{"formula": "bare β-Ga2O3(010)", "case": "reaction Ga* + TaF5(g) → [1 Ta in Ga's place, with 2 F adsorbed]* + GaF3(g) at a top Ga atom (originally bonded to 3 O), 1.37 nm² cell", "xc": "RPBE//r²SCAN+rVV10", "remark": "not checked against measurements; the surface is metastable, as it has a lower form", "reaction energy of the conversion [eV]": -1.45}
{"formula": "clean (101) surface of anatase TiO2", "case": "reaction Ti* + 2 AlCl3(g) → [2 Al in Ti's place, with 2 Cl adsorbed]* + TiCl4(g) at a top Ti atom (originally bonded to 5 O), 1.55 nm² cell", "xc": "rev-vdW-DF2//r²SCAN+rVV10", "remark": "not checked against measurements", "reaction energy of the conversion [eV]": -3.18}
{"formula": "amorphous SiO2 with 1.4 free OH per nm²", "case": "reaction Si* + ZrCl4(g) → [1 Zr in Si's place]* + SiCl4(g) at a top Si atom (originally bonded to 4 O), 1.45 nm² cell", "xc": "HSE06-D3(BJ)//r²SCAN+rVV10", "remark": "not checked against measurements; one patch of a glass that a learned potential made; the site is in a strained three-membered ring; the surface is metastable, as it has a lower form", "reaction energy of the conversion [eV]": 0.75}
{"formula": "MgO (100) surface, no adsorbates", "case": "reaction Mg* + SiCl4(g) → [1 Si in Mg's place, with 2 Cl adsorbed]* + MgCl2(g) at a top Mg atom (originally bonded to 5 O), 1.41 nm² cell", "xc": "RPBE//r²SCAN+rVV10", "remark": "not checked against measurements", "reaction energy of the conversion [eV]": -0.05}